Calculated properties

[HSE] orthorhombic lanthanum tantalate, substitutional iridium impurity at the tantalum site (IrTa), 1 in 4: computed max. energy gap near E_F = 1.945 eV, computed energy gap between occupied and unoccupied states = 1.945 eV, net μ_spin per cell = 2 Bohr magnetons
[GGA-PBEsol] CsAuTe2Se in C2/c, neutral Cs vacancy, 40-atom cell: computed max. energy gap near E_F = 0.375 eV, computed energy gap between occupied and unoccupied states = 0.000 eV
[HSEsol] HfPtS3Se, nanosheet: computed max. energy gap near E_F = 1.599 eV, computed energy gap between occupied and unoccupied states = 1.599 eV
[DD-r2SCANH] Al5AsSb4 in I-4: computed max. energy gap near E_F = 1.970 eV, computed energy gap between occupied and unoccupied states = 1.970 eV